crystal & system & functional & remark & size of the quadrupole coupling C_Q of ¹⁷O (mean over 23 sites) [MHz] & size of the quadrupole coupling C_Q of ¹⁷O (lowest of 23 sites) [MHz] & size of the quadrupole coupling C_Q of ¹⁷O (highest of 23 sites) [MHz] & scatter (1σ) of the size of the quadrupole coupling C_Q of ¹⁷O (over 23 sites) [MHz] & size of the quadrupole coupling C_Q of ¹⁷O (mean over the 3 sites where it's bonded to 2 In and 1 Ga) [MHz] & size of the quadrupole coupling C_Q of ¹⁷O (mean over the 3 sites where it's bonded to 2 In, 1 Ga and 1 Zn) [MHz] \\
\hline
low-density a-InGaZnO$_4$ (ρ = 4.75 g/cm³) & O atom (of those within 4 Å) whose 1s level changes most at an O vacancy holding one H (charge +1) & DFT (r2SCAN) & such values missed their lab check; a learned potential made the glass; some sites include a lasting rearrangement of the glass & 3.98 & 1.66 & 5.92 & 1.44 & 5.50 & 2.92 \\